## HgSO4 (#31)
DFT-r2SCAN results
electron density-of-states effective mass: 0.39 mₑ
N_c at room temperature: 6e+18 per cm³
splitting between the lowest and second-lowest conduction bands: 1.06 eV
hole effective mass m_p*: 1.5 mₑ
m*_DOS,h: 7.2 mₑ
effective density of states for holes at room temperature: 4.9e+20 per cm³

## Zn2(BO3)(OH) (#4)
DFT-r2SCAN results
electron density-of-states effective mass: 0.47 mₑ
N_c at room temperature: 8e+18 per cm³
splitting between the lowest and second-lowest conduction bands: 3.19 eV
hole effective mass m_p*: 2.5 mₑ
m*_DOS,h: 9.3 mₑ
effective density of states for holes at room temperature: 7.1e+20 per cm³

## Rb2Li3F5 (Ibam)
DFT-r2SCAN results
electron density-of-states effective mass: 0.70 mₑ
N_c at room temperature: 1.5e+19 per cm³
splitting between the lowest and second-lowest conduction bands: 1.24 eV
hole effective mass m_p*: 3.6 mₑ
m*_DOS,h: 6.8 mₑ
effective density of states for holes at room temperature: 4.4e+20 per cm³

## AgInS2 (#166)
DFT-r2SCAN results
electron density-of-states effective mass: 0.20 mₑ
N_c at room temperature: 2.3e+18 per cm³
splitting between the lowest and second-lowest conduction bands: 2.85 eV
hole effective mass m_p*: 0.69 mₑ
m*_DOS,h: 3.7 mₑ
effective density of states for holes at room temperature: 1.8e+20 per cm³

## C16H28CuN2O10S4 (#2)
r2SCAN+rVV10 results
electron density-of-states effective mass: 2.8 mₑ
N_c at room temperature: 1.2e+20 per cm³
CB1–CB2 separation within the CBM spin channel: 0.28 eV
energy of the opposite-spin conduction band minimum above the CBM: 0.00 eV
hole effective mass m_p*: 24 mₑ
m*_DOS,h: 7.7 mₑ

## SrMg2(AsO4)2 (P-1)
DFT-r2SCAN results
electron density-of-states effective mass: 0.45 mₑ
N_c at room temperature: 7.5e+18 per cm³
splitting between the lowest and second-lowest conduction bands: 1.70 eV
hole effective mass m_p*: 18 mₑ
m*_DOS,h: 15 mₑ
effective density of states for holes at room temperature: 1.4e+21 per cm³

## C8H9IO2 (#36)
r2SCAN+rVV10 results
electron density-of-states effective mass: 3.9 mₑ
N_c at room temperature: 1.9e+20 per cm³
splitting between the lowest and second-lowest conduction bands: 0.00 eV
hole effective mass m_p*: 3.0 mₑ
m*_DOS,h: 3.1 mₑ
effective density of states for holes at room temperature: 1.4e+20 per cm³

## C12H9Cl3INO (#2)
r2SCAN+rVV10 results
electron density-of-states effective mass: 6.2 mₑ
N_c at room temperature: 3.8e+20 per cm³
splitting between the lowest and second-lowest conduction bands: 0.07 eV
hole effective mass m_p*: 15 mₑ
m*_DOS,h: 8.9 mₑ
effective density of states for holes at room temperature: 6.6e+20 per cm³

## C12H17AlK4O18 (#2)
r2SCAN+rVV10 results
electron density-of-states effective mass: 9.3 mₑ
N_c at room temperature: 7.1e+20 per cm³
splitting between the lowest and second-lowest conduction bands: 0.04 eV
hole effective mass m_p*: 5.4 mₑ
m*_DOS,h: 5.9 mₑ
effective density of states for holes at room temperature: 3.6e+20 per cm³

## Cs6SI2Br2 (#12)
r2SCAN+rVV10 results
electron density-of-states effective mass: 0.50 mₑ
N_c at room temperature: 9e+18 per cm³
splitting between the lowest and second-lowest conduction bands: 1.49 eV
m*_DOS,h: 30 mₑ
effective density of states for holes at room temperature: 4.1e+21 per cm³
energy separation between the two highest valence bands: 0.00 eV

## K3CeBi2Te6 (#12)
r2SCAN+rVV10 results
electron density-of-states effective mass: 6.4 mₑ
N_c at room temperature: 4.1e+20 per cm³
CB1–CB2 separation within the CBM spin channel: 0.00 eV
energy of the opposite-spin conduction band minimum above the CBM: 0.17 eV
m*_DOS,h: 19 mₑ
effective density of states for holes at room temperature: 2.1e+21 per cm³

## K2Cr4O13 (#7)
DFT-r2SCAN results
electron density-of-states effective mass: 9.4 mₑ
N_c at room temperature: 7.2e+20 per cm³
splitting between the lowest and second-lowest conduction bands: 0.00 eV
m*_DOS,h: 26 mₑ
effective density of states for holes at room temperature: 3.3e+21 per cm³
energy separation between the two highest valence bands: 0.00 eV

## K2Mg3Br8 (#12)
r2SCAN+rVV10 results
electron density-of-states effective mass: 0.35 mₑ
N_c at room temperature: 5.2e+18 per cm³
splitting between the lowest and second-lowest conduction bands: 1.41 eV
hole effective mass m_p*: 4.7 mₑ
m*_DOS,h: 11 mₑ
effective density of states for holes at room temperature: 9.7e+20 per cm³

## Sr3CdTa2O9 (#5)
DFT-r2SCAN results
electron density-of-states effective mass: 2.9 mₑ
N_c at room temperature: 1.2e+20 per cm³
splitting between the lowest and second-lowest conduction bands: 0.12 eV
hole effective mass m_p*: 2.1 mₑ
m*_DOS,h: 8.5 mₑ
effective density of states for holes at room temperature: 6.2e+20 per cm³

## Y2Ti3O9 (#62)
DFT-r2SCAN results
electron density-of-states effective mass: 2.4 mₑ
N_c at room temperature: 9.1e+19 per cm³
splitting between the lowest and second-lowest conduction bands: 0.00 eV
hole effective mass m_p*: 3.3 mₑ
m*_DOS,h: 5.4 mₑ
effective density of states for holes at room temperature: 3.2e+20 per cm³

## Ca2RuP4 (Pbca)
DFT-r2SCAN results
electron density-of-states effective mass: 0.92 mₑ
N_c at room temperature: 2.2e+19 per cm³
splitting between the lowest and second-lowest conduction bands: 0.61 eV
hole effective mass m_p*: 1.1 mₑ
m*_DOS,h: 2.2 mₑ
effective density of states for holes at room temperature: 8.4e+19 per cm³

## CsK2UF6 (#146)
r2SCAN+U results
electron density-of-states effective mass: 0.43 mₑ
N_c at room temperature: 7e+18 per cm³
CB1–CB2 separation within the CBM spin channel: 1.69 eV
energy of the opposite-spin conduction band minimum above the CBM: 0.04 eV
spacing between the uppermost valence band and the next one of like spin: 0.00 eV

## Na2TlHoBr6 (#146)
r2SCAN+rVV10 results
electron density-of-states effective mass: 8.6 mₑ
N_c at room temperature: 6.3e+20 per cm³
splitting between the lowest and second-lowest conduction bands: 0.01 eV
hole effective mass m_p*: 3.6 mₑ
m*_DOS,h: 7.9 mₑ
effective density of states for holes at room temperature: 5.6e+20 per cm³

## InWO4 (#14)
r2SCAN+U results
electron density-of-states effective mass: 1.5 mₑ
N_c at room temperature: 4.6e+19 per cm³
CB1–CB2 separation within the CBM spin channel: 0.31 eV
hole effective mass m_p*: 2.6 mₑ
m*_DOS,h: 6.3 mₑ
effective density of states for holes at room temperature: 3.9e+20 per cm³

## C10H9BrN4OS (P-1)
r2SCAN+rVV10 results
electron density-of-states effective mass: 7.4 mₑ
N_c at room temperature: 5e+20 per cm³
splitting between the lowest and second-lowest conduction bands: 0.09 eV
hole effective mass m_p*: 14 mₑ
m*_DOS,h: 9.8 mₑ
effective density of states for holes at room temperature: 7.6e+20 per cm³

## Ba3CeCrS6 (#167)
r2SCAN+rVV10 results
electron density-of-states effective mass: 3.4 mₑ
N_c at room temperature: 1.6e+20 per cm³
CB1–CB2 separation within the CBM spin channel: 0.00 eV
energy of the opposite-spin conduction band minimum above the CBM: 0.06 eV
m*_DOS,h: 15 mₑ
effective density of states for holes at room temperature: 1.5e+21 per cm³

## SrCaB2O5 (Pbca)
DFT-r2SCAN results
electron density-of-states effective mass: 0.53 mₑ
N_c at room temperature: 9.8e+18 per cm³
splitting between the lowest and second-lowest conduction bands: 0.62 eV
hole effective mass m_p*: 5.1 mₑ
m*_DOS,h: 5.1 mₑ
effective density of states for holes at room temperature: 2.9e+20 per cm³

## NaPaSe2S (#63)
r2SCAN+rVV10 results
electron density-of-states effective mass: 16 mₑ
N_c at room temperature: 1.6e+21 per cm³
splitting between the lowest and second-lowest conduction bands: 0.00 eV
hole effective mass m_p*: 1.1 mₑ
m*_DOS,h: 2.3 mₑ
effective density of states for holes at room temperature: 8.7e+19 per cm³

## TlTbS2 (#166)
r2SCAN+rVV10 results
electron density-of-states effective mass: 3.1 mₑ
N_c at room temperature: 1.4e+20 per cm³
splitting between the lowest and second-lowest conduction bands: 0.02 eV
hole effective mass m_p*: 0.36 mₑ
m*_DOS,h: 0.39 mₑ
effective density of states for holes at room temperature: 6.2e+18 per cm³

## Rb2OsF8 (Imm2)
DFT-r2SCAN results
electron density-of-states effective mass: 12 mₑ
N_c at room temperature: 1e+21 per cm³
splitting between the lowest and second-lowest conduction bands: 0.02 eV
hole effective mass m_p*: 13 mₑ
m*_DOS,h: 14 mₑ
effective density of states for holes at room temperature: 1.3e+21 per cm³

## C17H18ClNO (#2)
r2SCAN+rVV10 results
electron density-of-states effective mass: 10 mₑ
N_c at room temperature: 8e+20 per cm³
splitting between the lowest and second-lowest conduction bands: 0.00 eV
hole effective mass m_p*: 12 mₑ
m*_DOS,h: 11 mₑ
effective density of states for holes at room temperature: 9.1e+20 per cm³

## C4H9Br2NO2Pb2 (#2)
r2SCAN+rVV10 results
electron density-of-states effective mass: 2.8 mₑ
N_c at room temperature: 1.2e+20 per cm³
splitting between the lowest and second-lowest conduction bands: 0.11 eV
hole effective mass m_p*: 1.4 mₑ
m*_DOS,h: 1.3 mₑ
effective density of states for holes at room temperature: 3.6e+19 per cm³

## BiThNTe2 (#129)
r2SCAN+rVV10 results
electron density-of-states effective mass: 1.0 mₑ
N_c at room temperature: 2.5e+19 per cm³
splitting between the lowest and second-lowest conduction bands: 0.00 eV
hole effective mass m_p*: 0.80 mₑ
m*_DOS,h: 2.2 mₑ
effective density of states for holes at room temperature: 8e+19 per cm³

## CsK2TiBr6 (#1)
r2SCAN+U+rVV10 results
electron density-of-states effective mass: 8.9 mₑ
N_c at room temperature: 6.7e+20 per cm³
CB1–CB2 separation within the CBM spin channel: 0.03 eV
energy of the opposite-spin conduction band minimum above the CBM: 0.67 eV
hole effective mass m_p*: 19 mₑ
m*_DOS,h: 7.5 mₑ

## Sr2LaWO6 (#2)
r2SCAN+U results
electron density-of-states effective mass: 2.2 mₑ
N_c at room temperature: 8.2e+19 per cm³
CB1–CB2 separation within the CBM spin channel: 0.31 eV
hole effective mass m_p*: 10 mₑ
m*_DOS,h: 7.5 mₑ
effective density of states for holes at room temperature: 5.2e+20 per cm³

## C7H11CuI2N2 (#12)
r2SCAN+rVV10 results
electron density-of-states effective mass: 3.3 mₑ
N_c at room temperature: 1.5e+20 per cm³
splitting between the lowest and second-lowest conduction bands: 0.43 eV
hole effective mass m_p*: 41 mₑ
m*_DOS,h: 14 mₑ
effective density of states for holes at room temperature: 1.3e+21 per cm³

## SrMg3TiN4 (#8)
DFT-r2SCAN results
electron density-of-states effective mass: 4.0 mₑ
N_c at room temperature: 2e+20 per cm³
splitting between the lowest and second-lowest conduction bands: 0.36 eV
hole effective mass m_p*: 1.6 mₑ
m*_DOS,h: 3.3 mₑ
effective density of states for holes at room temperature: 1.5e+20 per cm³